Computed values

compound & symmetry & system & method & defect formation energy [eV] \\
\hline
Pd₂Pt₂GeSi₃ & Pm, monoclinic & neutral Siᵢ, 32-site supercell, all Δμ = 0 relative to the elemental phases & PET-OMAD-S (machine-learned potential) & 2.58 \\
Sr₄SiIBr₃ & P4̄3m, cubic & neutral Va(Br), 36-site supercell, all Δμ = 0 relative to the elemental phases & MACE-MPA-0+D3(BJ) (machine-learned potential) & 3.87 \\